{"compound": "BiGaMg2O6", "space_group": "R3, rhombohedral", "method": "HSE", "theoretical lowest direct bandgap [eV]": 2.969, "direction-averaged hole mass mh (harmonic mean) [m₀]": 1.734}
{"compound": "MoPb3O6", "space_group": "C2/m, monoclinic", "system": "-3% (001) biaxial strain, out-of-plane dimension fixed", "method": "r²SCAN", "theoretical lowest direct bandgap [eV]": 1.088}